Simulation summary

According to DFT-r2SCAN, CsLaCuO₃ [C2/m] has a calculated band-gap energy of 1.12 eV. At the r2SCAN+U+rVV10 level, Mn₅VO₁₂ [C2/m] shows a m_h* (∥ b) of 4.6 m0 and a m_h* (4° from a*) of 23 m0. According to DFT-r2SCAN, Rb₃Ca₂RhO₆ [C2/m] has a m_h* (8° from a) of 5.5 m0, a m_h* (∥ b) of 9.2 m0 and a hole mass 8° off the ab-plane normal of 14 m0. At the DFT-r2SCAN level, BaY₃Ir [P2₁/m] shows a formation energy per atom of -0.39 eV/atom. According to r2SCAN+U+rVV10, Mn(SO4)2 [C2/m] has an electron effective mass for density of states calculations of 9.4 m0, an effective density of states at the conduction band edge at 300 K of 7.2e+20 per cm³, an energy of the next same-spin conduction band above the lowest conduction band of 0.32 eV, a hole effective mass m_h* of 9.4 m0, a density of states effective mass of holes of 17 m0 and a VB effective density of states at 300 K of 1.7e+21 per cm³. At the DFT-r2SCAN level, Ca₂RhIr₂ [Immm] shows a ħω_p of 5.21 eV, a r.m.s. Fermi speed of 7.40 ×10⁵ m/s, a product of electrical resistivity ρ and carrier mean free path λ of 14.6 ×10⁻¹⁶ Ω m², a min. plasma freq. of 1.28 eV, an ω_p,max of 6.72 eV and a resistivity scaling figure of merit ρλ for the best axis of 9.09 ×10⁻¹⁶ Ω m². At the DFT-r2SCAN level, CaPtInGa [Cmc2₁] shows a real part of the relative permittivity at 633 nm of -2.9 and a dielectric loss factor ε″ at 633 nm wavelength of 15. According to DFT-r2SCAN, VWMo [Cm] has a real part of the relative permittivity at 633 nm of -0.56 and a dielectric loss factor ε″ at 633 nm wavelength of 26. According to r2SCAN+rVV10, CdGaCl₄ [P1̄] has an effective mass of holes at an angle of 23° to [111̄] of 4.1 m0, an effective mass of holes at an angle of 19° to [11̄0] of 6.8 m0 and an effective mass of holes at an angle of 4° to [011] of 12 m0. According to DFT-r2SCAN, NiAs-type CoSb [P63/mmc] has a resistivity–mean free path product along the worst axis of 20.6 ×10⁻¹⁶ Ω m². According to DFT-r2SCAN, Li₄ZrNbTe₂O₁₂ [P1] has a ħω_p of 1.88 eV, a r.m.s. Fermi speed of 3.48 ×10⁵ m/s, a product of electrical resistivity ρ and carrier mean free path λ of 48.9 ×10⁻¹⁶ Ω m², a min. plasma freq. of 1.78 eV, an ω_p,max of 2.00 eV and a resistivity scaling figure of merit ρλ for the best axis of 44.9 ×10⁻¹⁶ Ω m². According to r2SCAN+rVV10, La₃Sb₂Se [P3̄m1] has a shear modulus G of 35.2 GPa, a Young's modulus E of 88.9 GPa, a Poisson's ratio of 0.26, a ρ_calc of 6.29 g/cm^3, a bulk modulus (K) of 62.2 GPa and an elastic anisotropy (universal index) of 1.7. At the DFT-r2SCAN level, CoPd₆Ag [P4/mmm] shows a shear modulus G of 46.9 GPa, a Young's modulus E of 129 GPa, a Poisson's ratio of 0.37, a ρ_calc of 11.2 g/cm^3, a bulk modulus (K) of 166 GPa and an elastic anisotropy (universal index) of 1.6. According to DFT-r2SCAN, BaYPt₂ [P4/mmm] has a ħω_p of 4.68 eV, a r.m.s. Fermi speed of 6.80 ×10⁵ m/s, a product of electrical resistivity ρ and carrier mean free path λ of 16.6 ×10⁻¹⁶ Ω m², a min. plasma freq. of 3.78 eV, an ω_p,max of 5.07 eV and a resistivity scaling figure of merit ρλ for the best axis of 14.2 ×10⁻¹⁶ Ω m². According to DFT-r2SCAN, FeCo2 [I4/mmm] has a volume of 11.1 Å^3/atom. According to r2SCAN+rVV10, Ba6P2NBr3 [C2/m] has an average Bader charge of Ba of 1.36 e, an average Bader charge of P of -1.86 e, an average Bader charge of N of -1.89 e and an average Bader charge of Br of -0.84 e.